Computed values

Compound & Space group & Case & Functional & Remark & Result & experiment \\
\hline
rhombohedral HfZr₃Se₄H₈ & #160 & - & DFT-r2SCAN & doubtful & mean electron mass 0.35 m_e & - \\
orthorhombic Al₂VO₅ & #63 & - & PET-OMat-S (machine-learned potential) & - & volume 10.4 Å³/atom & - \\
orthorhombic Ta₅Nb₆Pd & #71 & neutral vacancy on the niobium sublattice (V_Nb) (next to 1 Pd and 7 Ta), supercell size: 24 atoms & HSEsol & - & density of states within about 0.4 eV of the Fermi level 0.883 states/eV per atom & - \\
cubic ordered Cd₀.₅Zn₀.₅S & #216 & neutral interstitial sulfur (Sᵢ), 32-site supercell, all Δμ = 0 relative to the elemental phases & DFT-PBEsol & - & defect formation energy 1.65 eV & - \\
Co2Pd3Ni2 & R3m & Cu substituting for Co (next to 6 Co and 6 Pd), 12.5% Cu & DFT-r2SCAN & - & density of states within about 0.4 eV of the Fermi level 0.990 states/eV per atom; spin polarisation near the Fermi level -67.64 %; net spin moment of the cell 22.29 μB; largest spin moment on one atom 2.119 μB & - \\
orthorhombic Ta₆RhPt₅(001) slab & #71 & film 17.8 angstroms in thickness & DFT-PBEsol & - & work function 4.57 eV & - \\
hexagonal AuRhO₂(10-10) slab & #194 & film 8.0 angstroms in thickness & HISS+SOC & doubtful & electron affinity 4.00 eV & - \\
Pt3Al & P4/mbm & Zr substituting for Al, 1 in 8 & mBEEF & doubtful: it includes the strain energy of another functional's geometry & substitution energy -1.58 eV & - \\
LuZnSn₂ & - & (100)-cut slab, t ≈ 8 Å, outermost Lu atoms replaced with Y & DFT (LDA) & - & density of states within about 0.2 eV of the Fermi level 0.612 states/eV per atom & - \\
rhombohedral Ir₃Cu₂(10-11) slab & #166 & film 6.9 angstroms in thickness & r2SCAN+SOC & - & density of states within about 0.2 eV of the Fermi level 1.011 states/eV per atom & - \\
monoclinic Al₄NAs₃ & #5 & neutral vacancy on the arsenic sublattice (V_As) (site 1 of 2), 48-site supercell, all Δμ = 0 relative to the elemental phases & BEEF-vdW & doubtful: it includes the strain energy of another functional's geometry & defect formation energy 1.10 eV & - \\
orthorhombic Sr₂HfTe₄ & #55 & - & N12-SX & - & theoretical band gap 1.04 eV & - \\
orthorhombic La₄GeP₂(010) slab & #63 & film 13.7 angstroms in thickness & DFT-PBEsol & - & work function 2.79 eV & - \\
hexagonal cadmium selenide & - & - & DFT-PBEsol & - & shear modulus (Hill average) 14.89 GPa; Young's modulus (Hill average) 40.79 GPa; elastic constant C11 73.30 GPa; elastic constant C12 44.78 GPa; elastic constant C13 37.94 GPa; elastic constant C33 82.32 GPa & shear modulus 15 GPa (polycrystal, 298 K), Young's modulus 50 GPa, C11 74 GPa (single crystal, 298 K), C12 46.09 GPa (single crystal, 298 K), C13 39.26 GPa (single crystal, 298 K), C33 83.55 GPa (hexagonal, single crystal, 298 K) \\
hexagonal V₂GaC & #194 & niobium atom occupying a gallium lattice site (Nb_Ga), site fraction 1/8 & MACE-MPA-0 (machine-learned potential) & - & substitution energy 0.94 eV & - \\
tetragonal HgZnC₄N₄Se₄ & #82 & - & DD-r2SCANH & - & theoretical widest gap near the Fermi level 4.357 eV; theoretical gap between filled and empty levels 4.357 eV & - \\
orthorhombic Mg₄La₂PdPt & #38 & - & DFT-PBEsol & - & density of states within about 0.4 eV of the Fermi level 0.580 states/eV per atom; shear modulus (Hill average) 28.84 GPa; Young's modulus (Hill average) 74.93 GPa; highest zone-centre vibration of the computed cell 251.1 cm⁻¹; energy of mixing from Mg2LaPd and Mg2LaPt in the Cmcm structure 0.447 meV/atom; Poisson's ratio (Hill average) 0.299 & - \\
tetragonal Nb₅Ir₄Rh(101) slab & #123 & film 11.2 angstroms in thickness & DFT-HSE06 & - & work function 4.08 eV & - \\
hexagonal IrPd₅(11-20) slab & #187 & film 8.2 angstroms in thickness & DFT (LDA) & - & density of states within about 0.2 eV of the Fermi level 1.963 states/eV per atom & - \\
tetragonal PtAuAgZn & #99 & nickel atom occupying a platinum lattice site (Ni_Pt), site fraction 1/8 & DFT (LDA) & - & density of states within about 0.4 eV of the Fermi level 0.308 states/eV per atom & - \\
Cd5B3O9F & Cm & neutral B vacancy (site 2 of 2), 36-atom cell & DFT-HSE06 & doubtful & theoretical widest gap near the Fermi level 2.310 eV & - \\
monoclinic ZrPd₆Au₂ & #12 & - & DFT-r2SCAN & - & lattice constant a 8.889 Å; lattice constant b 4.067 Å; lattice constant c 8.378 Å; density 12.96 g/cm³; mean distance to the nearest neighbour 2.760 Å; β of the conventional cell 108.0 ° & - \\
monoclinic Sr₄O₃F₂ & #12 & - & HSE12 & - & theoretical smallest direct gap 5.207 eV & - \\
monoclinic Al₂Ga₃N₃As₂ & #5 & - & DFT-r2SCAN & - & mean electron mass 0.15 m_e & - \\